{"formula": "sodium tantalum niobium oxide (Na2TaNbO6)", "sg": "R3, no. 146", "case": "+0.75% uniaxial strain along [0001]", "xc": "SevenNet-l3i5 (machine-learned potential)", "strain energy per atom [meV atom⁻¹]": 0.317, "uniaxial normal stress (compression negative) [GPa]": 1.093}
{"formula": "anatase TiO2", "case": "-2% uniaxial strain along [110]", "xc": "GFN1-xTB (tight binding)", "strain energy per atom [meV atom⁻¹]": 2.501, "uniaxial normal stress (compression negative) [GPa]": -3.909}